* Ge2SeTe [P2_1/m, #11], 2D sheet, N = 2 layers: LDA cleavage energy 0.5 J m-2